When Al4Ga2N5P (P3m1, #156) is calculated with LDA, the D(E) averaged from about 0.4 eV below to about 0.4 eV above EF is 0.082 states/eV per atom.

When SnSr2SiGe (Pm, #6) is calculated with HSE06, the D(E) averaged from about 0.4 eV below to about 0.4 eV above EF is 0.287 states/eV per atom, the max. Γ phonon freq. (computed cell) is 352.2 cm-1 and the mixing enthalpy with respect to Cmmm Sr2SnGe2 and Cmmm Sr2SnSi2 is 0.511 meV atom⁻¹.

When Ti2S3Se (C2/m, #12) is calculated with LDA, the D(E) averaged from about 0.4 eV below to about 0.4 eV above EF is 0.320 states/eV per atom.

When SrAgIn (Imm2) is calculated with r2SCAN, the D(E) averaged from about 0.4 eV below to about 0.4 eV above EF is 0.516 states/eV per atom.

We ran PBEsol on GaTa (P2_1/m, #11) and found that its D(E) averaged from about 0.4 eV below to about 0.4 eV above EF is 0.265 states/eV per atom.

We ran PBEsol on Hg2Pb4Se2TeS3 (C2, #5) (on the lattice of Cd4Hg2Se2TeS3) and found that its D(E) averaged from about 0.4 eV below to about 0.4 eV above EF is 0.254 states/eV per atom.

When Mo2Ru2CoIrSi6 (Fmm2) is calculated with BEEF-vdW, the D(E) averaged from about 0.4 eV below to about 0.4 eV above EF is 0.463 states/eV per atom and the mixing enthalpy with respect to Pmm2 MoRuCoSi3 and Pmm2 MoRuIrSi3 is -1.086 meV atom⁻¹.

When In2CdCo6Sc3 (C2/m, #12) is calculated with PBEsol, the D(E) averaged from about 0.4 eV below to about 0.4 eV above EF is 0.930 states/eV per atom.

We ran HSEsol on MoSe3 (Imma, #74) and found that its D(E) averaged from about 0.4 eV below to about 0.4 eV above EF is 0.512 states/eV per atom and its max. Γ phonon freq. (computed cell) is 289.7 cm-1.

When Zn3PdNi2Rh3Al3 (Imm2, #44) is calculated with r2SCAN, the D(E) averaged from about 0.4 eV below to about 0.4 eV above EF is 0.335 states/eV per atom and the max. Γ phonon freq. (computed cell) is 321.1 cm-1.

When Au4Nb (C2/m, #12) is calculated with PBEsol, the D(E) averaged from about 0.4 eV below to about 0.4 eV above EF is 0.762 states/eV per atom, the arithmetic mean of the Voigt and Reuss shear moduli is 31.67 GPa, the Hill-averaged Young's modulus is 90.02 GPa, the max. Γ phonon freq. (computed cell) is 180.7 cm-1, the VRH Poisson's ratio is 0.421 and the longitudinal sound speed in the polycrystalline material is 3.671 km s⁻¹.

We ran PBEsol on MoTiN (P4/nmm, #129) and found that its D(E) averaged from about 0.4 eV below to about 0.4 eV above EF is 0.552 states/eV per atom.

We ran PBEsol on Ga3LuY3B (Cm, #8) and found that its D(E) averaged from about 0.4 eV below to about 0.4 eV above EF is 0.776 states/eV per atom, its arithmetic mean of the Voigt and Reuss shear moduli is 49.27 GPa, its Hill-averaged Young's modulus is 122.5 GPa, its max. Γ phonon freq. (computed cell) is 385.6 cm-1, its VRH Poisson's ratio is 0.243 and its longitudinal sound speed in the polycrystalline material is 4.707 km s⁻¹.

We ran PBEsol on PtPd5Fe2 (I4/mmm, #139) and found that its D(E) averaged from about 0.4 eV below to about 0.4 eV above EF is 1.037 states/eV per atom, its spin polarisation of the electronic states near the Fermi level is -47.54 %, its arithmetic mean of the Voigt and Reuss shear moduli is 80.59 GPa, its Hill-averaged Young's modulus is 214.3 GPa, its max. Γ phonon freq. (computed cell) is 261.3 cm-1 and its maximum site-projected spin moment is 3.300 Bohr magnetons.

When Mo4WNb (P-1, #2) is calculated with r²SCAN+SOC, the D(E) averaged from about 0.4 eV below to about 0.4 eV above EF is 0.485 states/eV per atom.

When TaSe2 (R-3m, #166) is calculated with LDA, the D(E) averaged from about 0.4 eV below to about 0.4 eV above EF is 0.478 states/eV per atom.

When SnGeSi4 (P3m1) (+1.6% uniaxial strain along [0001], other dimensions held) is calculated with SCAN, the D(E) averaged from about 0.4 eV below to about 0.4 eV above EF is 0.082 states/eV per atom.

We ran BEEF-vdW on Zn2Hf2BiSb (Imma) and found that its D(E) averaged from about 0.4 eV below to about 0.4 eV above EF is 0.415 states/eV per atom.

When Ir3Nb (R-3m, #166) is calculated with MS1, the D(E) averaged from about 0.4 eV below to about 0.4 eV above EF is 0.412 states/eV per atom.

When Ni3Zr (Fmmm, #69) is calculated with AM05, the D(E) averaged from about 0.4 eV below to about 0.4 eV above EF is 0.917 states/eV per atom.

When Y3LaO (P4/mmm, #123) is calculated with r2SCAN, the D(E) averaged from about 0.4 eV below to about 0.4 eV above EF is 1.103 states/eV per atom and the max. Γ phonon freq. (computed cell) is 284.4 cm-1.

When Ga2Al5P4Bi3 (R3m, #160) is calculated with r²SCAN+D3(BJ), the D(E) averaged from about 0.4 eV below to about 0.4 eV above EF is 0.082 states/eV per atom.

When InCdIr4Sr4Si2 (I4mm, #107) is calculated with OFR2, the D(E) averaged from about 0.4 eV below to about 0.4 eV above EF is 0.403 states/eV per atom and the mixing enthalpy with respect to P4mm Sr2Ir2InSi and P4mm Sr2Ir2CdSi is 0.031 meV atom⁻¹.

We ran HSE06 on AlCa2F8 (C2/m, #12) and found that its D(E) averaged from about 0.4 eV below to about 0.4 eV above EF is 0.351 states/eV per atom, its arithmetic mean of the Voigt and Reuss shear moduli is 27.14 GPa, its Hill-averaged Young's modulus is 70.13 GPa, its VRH Poisson's ratio is 0.292, its longitudinal sound speed in the polycrystalline material is 5.533 km s⁻¹ and its aggregate shear-wave velocity VS is 2.998 km s⁻¹.